Calculated properties

We ran r2SCAN+rVV10 on polar orthorhombic (space group No. 29) HfO2 with Mg on 3.12% of cation sites, compensating V_O on 1.56% and uncompensated V_O on 3.12% of O sites (stress-free, one quasi-random Hf31MgO61 cell) and found that its average Bader charge of Mg is 1.77 e, its average Bader charge of Hf is 2.65 e and its average Bader charge of O is -1.37 e.

We ran r2SCAN+rVV10 on Pbcn-phase HfO2 with Mg and W substituting 6.25% and 6.25% of the cations, respectively (stress-free, one quasi-random Hf28Mg2W2O64 cell) and found that its average Bader charge of Mg is 1.77 e, its average Bader charge of Hf is 2.73 e, its average Bader charge of W is 3.17 e and its average Bader charge of O is -1.35 e.

We ran r2SCAN+rVV10 on Pbcn-phase HfO2 with Mg and Mo substituting 3.12% and 3.12% of the cations, respectively (stress-free, one quasi-random Hf30MgMoO64 cell) and found that its average Bader charge of Mg is 1.77 e, its average Bader charge of Hf is 2.73 e, its average Bader charge of Mo is 2.91 e and its average Bader charge of O is -1.35 e.